First-principles data

| formula | symmetry | functional | result |
|---|---|---|---|
| CaHfBi intermetallic | P4/nmm, No. 129 | r2SCAN+rVV10 | number of electrons in occupied 5d states per Hf atom 3.2; DOS-weighted average of E − E_F over occupied Hf 5d states -1.37 eV; number of electrons in occupied 6s states per Bi atom 1.7; DOS-weighted average of E − E_F over occupied Bi 6s states -11.41 eV; number of electrons in occupied 6p states per Bi atom 4.3; DOS-weighted average of E − E_F over occupied Bi 6p states -2.98 eV |
| Cu4InGe (copper indium germanide) | F-43m, No. 216 | r²SCAN | Bader partial charge averaged over Cu sites -0.12 e; Bader partial charge averaged over In sites 0.53 e; Bader partial charge averaged over Ge sites -0.07 e |
| Cs2PaSI5 | I4mm, No. 107 | r2SCAN+rVV10 | heat of formation -1.5 eV/atom |
| BaZn2Si2O7 | Cmcm, No. 63 | r²SCAN | band gap pressure coefficient 24.4 meV/GPa; computed change in band gap per unit volumetric strain -2.19 eV; computed slope of the minimum direct gap vs. ln(V/V_0) -2.85 eV; K 89.8 GPa |